Simulation summary

With HSE06+D3, we obtain for Zn₂H₃BF₄ [Cm, No. 8] a theoretical E_g^dir of 6.03 eV, a density of 3.10 g/cm^3 and an energy relative to the most stable decomposition products of 54 meV atom⁻¹.
With HSE, we obtain for CuSi₂P₃ [Cmc2₁, No. 36] a theoretical E_g^dir of 1.64 eV.
Calculations on MoOF4 [I4] with HSE yield a theoretical E_g^dir of 5.62 eV.
Calculations on Mg₃Li₄Na₃Cl₁₃ [P6₃, No. 173] with HSE yield a theoretical E_g^dir of 6.26 eV.